DFT results

At the DFT (r2SCAN) level, orthorhombic K2ZnH4 in Pnma shows an energy of formation of -0.33 eV/atom.

At the r2SCAN+U level, tetragonal Cs2RbMn2F7 in I4/mmm shows an energy of formation of -3.02 eV/atom.

According to DFT (r2SCAN), hexagonal MgHf4SnC2 in P-6m2 has an energy of formation of -0.69 eV/atom.

According to DFT (r2SCAN), tetragonal Pd12Pt3In in P4/mmm has an energy of formation of -0.14 eV/atom.

At the r2SCAN+rVV10 level, tetragonal Tl2AgCuCl6 in I4/mmm shows an energy of formation of -0.94 eV/atom.

At the DFT (r2SCAN) level, Au2Zn3 in Cmcm shows an energy of formation of -0.21 eV/atom.

According to DFT (r2SCAN), hexagonal YNi6Ga4 in P-6m2 has an energy of formation of -0.43 eV/atom.

At the DFT (r2SCAN) level, tetragonal Hf2Co in I4/mcm shows an energy of formation of -0.21 eV/atom.

According to DFT (r2SCAN), Li3AlGeO5 in Pna21 has an energy of formation of -2.47 eV/atom.

At the DFT (r2SCAN) level, monoclinic Ta3NbRu in C2/m shows an energy of formation of -0.22 eV/atom.

At the r2SCAN+rVV10 level, Fr2YbBr4 in I4/mmm shows an energy of formation of -2.11 eV/atom.

At the DFT (r2SCAN) level, LaAuAs in Cm shows an energy of formation of -1.11 eV/atom.

According to DFT (r2SCAN), orthorhombic CsGd2Cu3S5 in Cmcm has an energy of formation of -1.43 eV/atom.

According to r2SCAN+U, InPuBr4 in C2/c has an energy of formation of -1.56 eV/atom.

According to r2SCAN+rVV10, PtGaTe4 in C2/m has an energy of formation of -0.30 eV/atom.

According to r2SCAN+rVV10, orthorhombic CaYAgTe3 in Cmcm has an energy of formation of -1.34 eV/atom.

According to DFT (r2SCAN), rhombohedral Ca3Ni8Ga in R3m has an energy of formation of -0.14 eV/atom.

At the DFT (r2SCAN) level, tetragonal Sr2CaRh4As3 in P-4m2 shows an energy of formation of -0.82 eV/atom.

At the DFT (r2SCAN) level, orthorhombic FrCaAlF6 in Imma shows an energy of formation of -3.84 eV/atom.

At the DFT (r2SCAN) level, hexagonal YCuGa in P6_3/mmc shows an energy of formation of -0.56 eV/atom.

According to DFT (r2SCAN), tetragonal LaScRuSi2 in I-4m2 has an energy of formation of -0.79 eV/atom.

According to DFT (r2SCAN), Ba3Lu2O5F2 in I4/mmm has an energy of formation of -3.61 eV/atom.

According to r2SCAN+U, HgMnO3 in P-1 has an energy of formation of -1.25 eV/atom.

According to DFT (r2SCAN), 3R-CaGe2 has an energy of formation of -0.56 eV/atom.

According to DFT (r2SCAN), monoclinic Sr4GeBi in C2/c has an energy of formation of -0.73 eV/atom.

At the DFT (r2SCAN) level, KSb2O4H2Te2 in R-3 shows an energy of formation of -1.14 eV/atom.

At the DFT (r2SCAN) level, monoclinic KYP4O12 in C2/c shows an energy of formation of -2.66 eV/atom.

According to DFT (r2SCAN), hexagonal Ta6CrGa2 in P-62m has an energy of formation of -0.11 eV/atom.

According to DFT (r2SCAN), Y2GeS in R-3m has an energy of formation of -1.69 eV/atom.

At the DFT (r2SCAN) level, orthorhombic CuRhSnSe4 in Imma shows an energy of formation of -0.48 eV/atom.

At the r2SCAN+U level, trigonal LiNiAcF6 in P312 shows an energy of formation of -3.44 eV/atom.

According to r2SCAN+rVV10, monoclinic C8H6Br2HgN4 in P2_1/c has an energy of formation of -0.01 eV/atom.